We ran optB86b-vdW on GaTi2N in R-3m (at 20 GPa) and found that its DOS within ~0.2 eV of EF is 0.349 states/eV per atom and its mean Fermi velocity ⟨vF⟩ is 3.801 10⁵ m/s.
We ran r²SCAN on In4As2NP in Cm (+3% [001] uniaxial strain, lateral dimensions fixed) and found that its strain energy per atom is 7.175 meV atom⁻¹ and its uniaxial stress σ (positive in tension) is 3.139 GPa.
We ran HSE06 on NbN in Pm-3m and found that its calculated bandgap is 0.0 eV. Measurements on NbN (phase not stated) find a band gap of 0 eV (a metal, no gap).
When BiSrRaAsO6 in R3 is calculated with GGA-PBEsol, the C44 is 25.21 GPa.
When Cu3W in Pm-3m (lattice parameters set to WRu3 values) is calculated with HSE06, the lowest q = 0 optical phonon frequency ν_opt (minus sign if imaginary) is 120.1 cm⁻¹.
When V4WRu in Cmmm is calculated with r²SCAN (remark: without LO-TO splitting), the highest Γ-point phonon frequency is 341 cm⁻¹.
When Al2ZnTe4 in Fd-3m is calculated with r²SCAN, the volumetric mass density is 5.423 g/cm3, the avg. NN distance rNN is 2.704 Å, the lattice parameter a is 11.55 Å and the shortest Zn–X distance (X any atom) is 2.666 Å. In the lab, Al2ZnTe4 (defect chalcopyrite (uncertain), I-4) shows a density of 4.95 g/cm³.
We ran r²SCAN on ordered Cd0.25Mg0.75Te0.25S0.25Se0.5 in Amm2 and found that its ΔHf is -1.2 eV atom⁻¹.
We ran r²SCAN on CdZnZrLu in I4/mmm (remark: without LO-TO splitting) and found that its highest Γ-point phonon frequency is 193 cm⁻¹.
When PbMg3Se4 in I-42m is calculated with GGA-PBEsol, the C33 is 47.74 GPa, the C44 is 5.91 GPa, the Poisson's ratio (Hill) is 0.429, the longitudinal sound speed in the polycrystalline material is 3.473 km/s, the polycrystalline shear wave velocity is 1.223 km/s and the Debye characteristic temperature from elastic data is 134.8 K.
When Ni2ZnSb in Fm-3m is calculated with optB88-vdW, the lowest q = 0 optical phonon frequency ν_opt (minus sign if imaginary) is 105.2 cm⁻¹.
When Ga2Te5 in I4/m is calculated with GGA-PBEsol, the V/N is 30 Å3/atom.